Computed values

We ran MACE-MPA-0+D3(BJ) (machine-learned potential) on Mg3Be3Zn2S8 (C2/m) and found that its mean atomic volume is 16.4 Å^3/atom.

We ran r2SCAN meta-GGA on WS3 (No. 221) ((111) biaxial strain, ε = -2.4%) (remark: without LO-TO splitting) and found that its highest-frequency Γ mode without LO–TO splitting is 401 cm^-1.

When GeSnO2 (P4mm) is calculated with optB88-vdW, the lowest q = 0 optical phonon frequency ν_opt (minus sign if imaginary) is -58.25 cm^-1.

We ran DFT (PBEsol) on ordered Ti0.75Zr0.25Si (No. 47) and found that its theoretical E_gap is 0.00 eV.